DFT results

CdZn3Se2Te2 (R3m) by PBEsol -> electronic density of states near the Fermi level (within about 0.2 eV) 0.335 states/eV per atom
MnVCo3Ni3 (Amm2) by PBEsol -> electronic density of states near the Fermi level (within about 0.2 eV) 0.956 states/eV per atom, spin polarization near EF 3.43 %, maximum local spin moment 2.837 μ_B
Ag2PdAl3 (P3m1) by LDA (remark: doubtful) -> electronic density of states near the Fermi level (within about 0.2 eV) 0.292 states/eV per atom
Al3P2Sb (Immm), lattice fixed to that of Al3As2Sb by PBEsol+D3 -> electronic density of states near the Fermi level (within about 0.2 eV) 0.304 states/eV per atom
Ti2TaMo (P4/mmm), lattice fixed to that of Ti2TaFe by PBEsol -> electronic density of states near the Fermi level (within about 0.2 eV) 1.356 states/eV per atom, mean Fermi speed 3.918 10⁵ m/s
Nb5Se4 (I4/m), -1.5% axial strain in the [100] direction by PBEsol -> electronic density of states near the Fermi level (within about 0.2 eV) 0.540 states/eV per atom, strain energy 1.219 meV/atom, uniaxial tensile stress (negative in compression) -1.403 GPa
VCr2 (P2_1/m), lattice fixed to that of VMo2 by LDA -> electronic density of states near the Fermi level (within about 0.2 eV) 0.928 states/eV per atom
Ba4Ge (I4/m) by r²SCAN -> electronic density of states near the Fermi level (within about 0.2 eV) 0.913 states/eV per atom, Hill-averaged shear modulus GH 4.95 GPa, Hill-averaged Young's modulus 13.02 GPa, C11 12.34 GPa, C12 10.16 GPa, C13 7.29 GPa
Ag3Sn (P6_3/mmc) by LDA -> electronic density of states near the Fermi level (within about 0.2 eV) 0.272 states/eV per atom
Fe3Sn2 (R-3m), +1% axial strain in the [0001] direction by r²SCAN -> electronic density of states near the Fermi level (within about 0.2 eV) 0.507 states/eV per atom, spin polarization near EF -21.33 %, maximum local spin moment 2.477 μ_B [experimental value: unstrained Fe3Sn2 (rhombohedral, R-3m): ordered moment = 2.02 μB (for Fe, 4.2 K)]
TiNiCu2 (P2_1/m), biaxially strained by +1% in the (001) plane, cell otherwise fixed by HSE06 -> electronic density of states near the Fermi level (within about 0.2 eV) 0.306 states/eV per atom, strain energy 2.624 meV/atom, average in-plane normal stress (+ tensile, − compressive) 3.292 GPa
Cr2Ru3Al (P4/mmm) by optB88-vdW+SOC -> electronic density of states near the Fermi level (within about 0.2 eV) 0.936 states/eV per atom, maximum local spin moment 1.450 μ_B, maximum magnitude of the site-projected orbital moment 0.022 μ_B
IrNiSi4 (R-3m), +0.8% axial strain in the [0001] direction by r²SCAN -> electronic density of states near the Fermi level (within about 0.2 eV) 0.184 states/eV per atom
In2Ga2AsSb3 (R-3m), -2.25% axial strain in the [0001] direction by r2SCAN+SOC (remark: doubtful) -> electronic density of states near the Fermi level (within about 0.2 eV) 0.547 states/eV per atom
InGa2 (I4/mmm), +2% axial strain in the [100] direction by MS-B86bl (remark: doubtful: the k-mesh, or the interpolation on it, may be too coarse) -> electronic density of states near the Fermi level (within about 0.2 eV) 0.372 states/eV per atom, mean Fermi speed 12.25 10⁵ m/s
MoP (P6_3/mmc), +1% (0001) biaxial strain by TPSS -> electronic density of states near the Fermi level (within about 0.2 eV) 0.426 states/eV per atom, mean Fermi speed 5.856 10⁵ m/s
Zr2V2C3 (R3m) by PBEsol -> electronic density of states near the Fermi level (within about 0.2 eV) 0.547 states/eV per atom
TaTi3Bi2P2 (P3m1) by r²SCAN -> electronic density of states near the Fermi level (within about 0.2 eV) 0.416 states/eV per atom
Hf3RhCo2Al3 (P-62m) by HSE06 (remark: doubtful: it relaxed to a cell whose proportions differ from the given one's by over 8%) -> electronic density of states near the Fermi level (within about 0.2 eV) 0.183 states/eV per atom
CrCo2PdN (P4/mmm) by MS1 -> electronic density of states near the Fermi level (within about 0.2 eV) 0.564 states/eV per atom, spin polarization near EF 8.09 %, maximum local spin moment 2.566 μ_B
VRuCoGa (F-43m) by PBEsol -> electronic density of states near the Fermi level (within about 0.2 eV) 0.920 states/eV per atom, mean Fermi speed 1.782 10⁵ m/s, spin polarization near EF 78.65 %, maximum local spin moment 0.695 μ_B
Ta5W3 (R32) by PBEsol -> electronic density of states near the Fermi level (within about 0.2 eV) 1.070 states/eV per atom
Ti3GeO (Pm-3m) by TM -> electronic density of states near the Fermi level (within about 0.2 eV) 1.100 states/eV per atom, spin polarization near EF 3.10 %, maximum local spin moment 0.566 μ_B
Pd2S (P6_3/mmc) by LDA -> electronic density of states near the Fermi level (within about 0.2 eV) 0.603 states/eV per atom
AuPd3 (Cmmm), at p = 6 GPa by r²SCAN -> electronic density of states near the Fermi level (within about 0.2 eV) 1.363 states/eV per atom, mean Fermi speed 2.860 10⁵ m/s
Fe7Co (Fm-3m) by PBEsol (remark: doubtful) -> electronic density of states near the Fermi level (within about 0.2 eV) 1.482 states/eV per atom, spin polarization near EF -5.79 %, maximum local spin moment 1.584 μ_B
Sc2RuIr (Fm-3m) by PBEsol -> electronic density of states near the Fermi level (within about 0.2 eV) 0.443 states/eV per atom, mean Fermi speed 7.508 10⁵ m/s, Hill-averaged shear modulus GH 79.48 GPa, Hill-averaged Young's modulus 206.7 GPa, C11 294.0 GPa, C12 111.9 GPa
Na5CuN2 (I4/mmm), +1% uniaxial strain along [001] by mBEEF -> electronic density of states near the Fermi level (within about 0.2 eV) 0.311 states/eV per atom, strain energy 0.560 meV/atom, uniaxial tensile stress (negative in compression) 1.179 GPa
In (Pa-3) by HSE06 -> electronic density of states near the Fermi level (within about 0.2 eV) 0.438 states/eV per atom
CoCuAl2 (I4/mmm) by TM -> electronic density of states near the Fermi level (within about 0.2 eV) 0.485 states/eV per atom
Zr2Au4Ga3 (C2/m) by PBEsol (remark: doubtful: it relaxed to a cell whose proportions differ from the given one's by over 8%) -> electronic density of states near the Fermi level (within about 0.2 eV) 0.382 states/eV per atom
MoZrW2C4 (P2/m) by OFR2 -> electronic density of states near the Fermi level (within about 0.2 eV) 0.469 states/eV per atom